Ga<sub>3</sub>Al<sub>3</sub>InP<sub>4</sub>Sb<sub>3</sub> (#8) was studied in PET-OMat-S+D3(BJ) (machine-learned potential), where its enthalpy of formation equals -0.2 eV atom⁻¹.
Within r²SCAN+D3(BJ)-ATM, SrBaS<sub>2</sub>O<sub>8</sub> (#164) is found to have an enthalpy of formation of -2.4 eV atom⁻¹.
Al<sub>4</sub>N<sub>3</sub>P (#25) was studied in r2SCAN meta-GGA, where its enthalpy of formation equals -1.2 eV atom⁻¹.
In<sub>6</sub>Sc<sub>4</sub>MgCa (#12) was studied in PET-OMAD-S (machine-learned potential), where its enthalpy of formation equals -0.4 eV atom⁻¹.